DFT results

Compound  Space group  System  Method  Remark  Result
gas-phase dissociative ionization e⁻ + WCp(CO) → WCp⁺ + CO + 2 e⁻  -  -  PBE0-D3(BJ)//ωB97X-D3(BJ)  not checked against measurements; a ground state's spin is unsure  thermodynamic threshold (T = 0 K) 8.79 eV
unsupported 8-cation-layer Hf$_{0.5}$Zr$_{0.5}$O$_{2}$ (110) slab cleaved from the tetragonal P42/nmc phase  -  indexed on a 3.6 × 3.6 × 5.2 Å cell, Hf and Zr in alternate planes, in-plane lattice relaxed, with areas as cut, bare  r2SCAN+rVV10  not checked against measurements  surface energy γ (mean of both faces) 2.0 J/m^2; ΔE vs. bulk monoclinic (P21/c) 502.7 meV per cation; ΔE$_{bulk}$ of the parent phase relative to the m-phase (P21/c) 94.9 meV per cation; abs. face-to-face vacuum-level offset 0.01 eV
bare monoclinic HfO2(-111)  -  one impact of a neutral 15 eV Ar atom, incident along the normal, aimed at a point 0.1 Å from the middle of the widest gap between the top atoms, on a line that passes 0.30 Å from O 2.0 Å below the top and 1.78 Å from Hf 1.5 Å below the top, slab at 0 K, depths below the host's highest atom, negative above it  r2SCAN molecular dynamics  one trajectory, not a mean  projectile d$_{NN}$ (t = 1.3 fs) 3.47 Å; projectile d$_{NN}$ (t = 8.9 fs) 3.02 Å; projectile d$_{NN}$ (t = 16.6 fs) 2.66 Å; projectile d$_{NN}$ (t = 24.4 fs) 2.45 Å; projectile d$_{NN}$ (t = 33 fs) 2.05 Å; projectile d$_{NN}$ (t = 42.1 fs) 1.88 Å
IGZO  P2/m  Ag at the Ga position (Ag$_\text{Ga}$), cations ordered, energetically most favourable configuration at each charge  r²SCAN  not checked against measurements  acceptor ionization energy (0/-) 0.91 eV; pressure coefficient of the (0/-1) transition level relative to the valence band maximum 8 meV/GPa; rate of change with pressure of E$_{C}$ − E$_{T}$ for the (0/-1) level 11 meV/GPa
wurtzite GaN  P63mc  Ga on N's site, charge +4, atom: Ga with 4 N at 2.12 to 2.70 Å and 3 Ga at 2.43 to 2.52 Å, part of the defect  r²SCAN  -  ground-state Bader charge of Ga 0.61 e; defect-induced change in the Bader charge on gallium -1.00 e
Pd5ZnP  P4/mmm  -  r²SCAN  not checked against measurements  P s-orbital share of the PDOS at E$_{F}$ 2 %; P p-orbital share of the PDOS at E$_{F}$ 17 %
bare Mo(110) surface  -  ordered monolayer of the carboxylic acid C5H10O2 (R-COOH → RCOO* + ½ H2, R = butyl), 3.58 molecules per square nanometre, with 1 in the computational cell  r2SCAN+rVV10 on rev-vdW-DF2 geometries  not checked against measurements; a carboxylate has bent over, and binds through its carbon too  ΔE$_{rxn}$ per molecule (vs uncoated surface + gas, negative if favourable) -2.78 eV
5-layer stack of WS2 in AbA BcB CaC BcB AbA stacking  -  registry given bottom first, anions in caps  r2SCAN+rVV10  -  interlayer spacing between layers 1 and 2 from the bottom (nearest atomic planes) 3.131 Å; interlayer spacing between layers 2 and 3 from the bottom (nearest atomic planes) 3.121 Å; interlayer spacing between layers 3 and 4 from the bottom (nearest atomic planes) 3.121 Å; interlayer spacing between layers 4 and 5 from the bottom (nearest atomic planes) 3.131 Å